## amorphous InGaZnO4 of low density (5.24 g/cm³), O atom (bonded to 2 In, 1 Ga and 1 Zn; 3.05 Å from the defect) at an O vacancy holding one H (charge -1; as H on metal; the missing O was bonded to 2 Ga and 1 Zn; nearest metals Ga at 1.4 Å, Ga at 1.4 Å, Zn at 1.9 Å, Ga at 3.8 Å and In at 3.8 Å)
LAK on r2SCAN geometries results
remark: such values missed their lab check; a learned potential made the glass; metals trap two of the electrons, and in HSE06 such forms are almost never as stable as charge +1
¹⁷O quadrupole coupling C_Q (eQV_zz/h): -2.31 MHz